Calculated properties

## Al2In2PAsSb2 [Cm], -1% uniaxial strain along [100]
DFT-HSE06 results
remark: without LO-TO splitting
highest-frequency Γ mode without LO–TO splitting: 360 cm^-1